{"compound": "F-43m CuCl(110) on R3c BiAlO3(11-20)", "method": "r²SCAN+rVV10 with HSE06 band edges", "ΔEv (film relative to the substrate) [eV]": 2.33, "ΔEc (film relative to the substrate) [eV]": 1.01}
{"compound": "cubic LiCl(100)/hexagonal CdSe(10-10) interface, lattice match 2", "method": "r²SCAN+rVV10 with HSE06 band edges", "ΔEv (film relative to the substrate) [eV]": -2.30, "ΔEc (film relative to the substrate) [eV]": 4.14}
{"compound": "ferroelectric orthorhombic HfO2(100)/hexagonal ZnO(10-10) junction", "method": "r²SCAN+rVV10", "interfacial work of separation [J/m2]": 1.85, "shortest interatomic distance across the interface [Å]": 1.96, "interface dipole potential [eV]": 0.555}
{"compound": "In3GaN4", "space_group": "Pmn21, #31", "method": "derived from HSE06 and from an estimate of the branch point (r²SCAN)", "shifted branch-point energy relative to the conduction band minimum [eV]": 0.64}
{"compound": "film of bcc K(110) on cubic CdF2(110), lattice match 2", "method": "r²SCAN+rVV10 with HSE06 band edges", "remark": "this method failed a lab check: a barrier's change between two metals on one substrate", "Schottky barrier to the conduction band [eV]": 0.151, "Schottky barrier to the valence band [eV]": 5.07}
{"compound": "BeGeN2", "space_group": "I-42d", "method": "r²SCAN+rVV10", "atomic volume [Å^3/atom]": 9.2}
{"compound": "TaOs4Al3", "space_group": "Im-3m, #229", "method": "DFT (r2SCAN)", "atomic volume [Å^3/atom]": 14.2}
{"compound": "InIr on amorphous Al2O3", "method": "r²SCAN with HSE06 band edges", "remark": "a learned potential made the glass; doubtful", "Schottky barrier to the valence band [eV]": 4.14}